Simulation summary

When SrYPuO₆ (strontium yttrium plutonium oxide) in P3̄1c is calculated with r2SCAN shifted to the HSE06 gap, the refractive index at long wavelengths is 2.06, the electronic permittivity is 4.25, the refractive index at 589 nm is 2.15, the birefringence at long wavelengths is 0.162, the birefringence at 589 nm is 0.184 and the Abbe number is 14.
We ran r2SCAN+U+rVV10 shifted to the HSE06 gap on CrTa2F12 in P-1 and found that its refractive index at long wavelengths is 1.56, its electronic permittivity is 2.42, its refractive index at 589 nm is 1.57, its birefringence at long wavelengths is 0.022, its birefringence at 589 nm is 0.023 and its Abbe number is 46.